DFT results

Ge2SnS2Te (space group I4/mmm) / rMS-RPBEl / energy of formation: 0.00 eV/atom
Au$_2$CuIn$_4$ (space group R$\bar{3}$m) / PET-OMat-S (machine-learned potential) / energy of formation: -0.17 eV/atom